Simulation summary

[PBE] PbGeSi₄ (No. 156): D(E) averaged from about 0.4 eV below to about 0.4 eV above EF = 0.137 states/eV per atom
[PBE] SnSi₃ (No. 1), B substituting for Si (site 9 of 9), site fraction 1/18: D(E) averaged from about 0.4 eV below to about 0.4 eV above EF = 0.092 states/eV per atom
[PBEsol] ZrNbCN (No. 160), neutral missing C atom, 28-site supercell: D(E) averaged from about 0.4 eV below to about 0.4 eV above EF = 0.365 states/eV per atom
[r²SCAN] TaWN₂ (No. 25), F substituting for N (next to 4 Ta and 2 W), with 25% fluorine: D(E) averaged from about 0.4 eV below to about 0.4 eV above EF = 0.482 states/eV per atom
[PBE] WTiSi₂ (No. 187), Ga substituting for Si, with 12.5% gallium: D(E) averaged from about 0.4 eV below to about 0.4 eV above EF = 0.563 states/eV per atom
[PBEsol] YPtCu₄ (No. 216): D(E) averaged from about 0.4 eV below to about 0.4 eV above EF = 0.477 states/eV per atom
[PBEsol] TiNbSi₄ (No. 5), Ta substituting for Ti, site fraction 1/5: D(E) averaged from about 0.4 eV below to about 0.4 eV above EF = 0.417 states/eV per atom
[LDA] LiGa₃ (No. 221), Zr substituting for Li, site fraction 1/8: D(E) averaged from about 0.4 eV below to about 0.4 eV above EF = 0.356 states/eV per atom
[PBEsol] RuZrTiN₃ (No. 156), S substituting for N (next to 3 Ru and 3 Ti), with 8.33% sulfur: D(E) averaged from about 0.4 eV below to about 0.4 eV above EF = 0.334 states/eV per atom
[LDA] Al (remark: doubtful: the k-mesh, or the interpolation on it, may be too coarse): D(E) averaged from about 0.4 eV below to about 0.4 eV above EF = 0.406 states/eV per atom
[PBE] HfTaSe4, Cl substituting for Se (next to 1 Hf and 2 Ta) in a sheet, under -3% of biaxial strain in its plane, 6.25% Cl: D(E) averaged from about 0.4 eV below to about 0.4 eV above EF = 0.286 states/eV per atom
[PBEsol] rock-salt NiO (remark: doubtful): D(E) averaged from about 0.4 eV below to about 0.4 eV above EF = 0.904 states/eV per atom, max. atomic spin moment ms = 0.806 Bohr magnetons; vs experiment: ordered moment = 2 μB (for Ni, bulk)
[vdW-DF-cx] PdPt₃Ge₂Si₂ (No. 6): D(E) averaged from about 0.4 eV below to about 0.4 eV above EF = 0.255 states/eV per atom
[PBEsol] B2 ScRu (No. 221), Hf substituting for Sc, site fraction 1/16: D(E) averaged from about 0.4 eV below to about 0.4 eV above EF = 0.819 states/eV per atom
[revTPSS] FePdSi4 (R-3m): D(E) averaged from about 0.4 eV below to about 0.4 eV above EF = 0.353 states/eV per atom
[PBEsol] Mn₂PtNi₉ (No. 65): D(E) averaged from about 0.4 eV below to about 0.4 eV above EF = 1.273 states/eV per atom, spin polarisation of the electronic states near the Fermi level = -16.46 %, max. atomic spin moment ms = 3.148 Bohr magnetons
[rev-vdW-DF2] ZrMoS₄ (No. 187), Bi substituting for Mo, site fraction 1/4: D(E) averaged from about 0.4 eV below to about 0.4 eV above EF = 0.405 states/eV per atom
[PBEsol] ZrTiVN₃ (No. 164), S substituting for N (next to 6 Zr), with 16.7% sulfur: D(E) averaged from about 0.4 eV below to about 0.4 eV above EF = 0.647 states/eV per atom
[LDA] C54-TiSi₂, In substituting for Si, doped at 1 in 24, biaxially strained by +2.4% in the (001) plane: D(E) averaged from about 0.4 eV below to about 0.4 eV above EF = 0.400 states/eV per atom
[LDA] Pd6ZnPb (P4/mmm): D(E) averaged from about 0.4 eV below to about 0.4 eV above EF = 0.812 states/eV per atom
[r²SCAN] A15 Nb3Pb (Pm-3n), neutral H interstitial, 32-atom cell (remark: doubtful): D(E) averaged from about 0.4 eV below to about 0.4 eV above EF = 0.869 states/eV per atom
[PBE+D3] LiAuAsCl (No. 59): D(E) averaged from about 0.4 eV below to about 0.4 eV above EF = 0.205 states/eV per atom
[PBE] WMoAl₁₀ (No. 149), Pb substituting for Al (site 1 of 5), with 3.33% lead: D(E) averaged from about 0.4 eV below to about 0.4 eV above EF = 0.215 states/eV per atom
[optB88-vdW] NbMo₃S₈ (No. 25), P substituting for S (site 3 of 4), with 3.12% phosphorus (remark: doubtful): D(E) averaged from about 0.4 eV below to about 0.4 eV above EF = 0.290 states/eV per atom